We ran r²SCAN molecular dynamics on the recoil ejection of HfF from the surface of rearranged form of bare monoclinic HfO2(001), then modified (O replaced by 2 F: 11.4 per nm²) (kick along the outward normal to the group HfF as a whole with ligands that it shared with its neighbours, which has 2 Hf-O, 4 Hf-F and 1 F-Hf bonds to the surface and whose Hf lies 1.22 Å below the highest atom, 1.06 nm² cell at 0 K, one trajectory after a recoil of 20.23 eV, the departing fragment being the kicked atoms with any ligands that hung on them, less any that have broken away) (remark: may be off, as the trajectory didn't conserve energy well) and found that its magnetic moment within the departing fragment's atomic spheres (at 349.18 fs) is 0.00 μB and its magnetic moment within the departing fragment's atomic spheres (at 391.96 fs) is 0.00 μB.